compound	symmetry	functional	crystallographic density D_x [g/cm3]	mean nearest-neighbour (NN) spacing [Å]	lattice parameter a [Å]	unit-cell parameter c [Å]	mean Ni–neighbor distance (12 nearest neighbors) [Å]	mean Cu–neighbor distance (12 nearest neighbors) [Å]
trigonal V18CuNi2P3	P3	DFT (r2SCAN)	6.639	2.360	6.554	8.007	2.602	2.647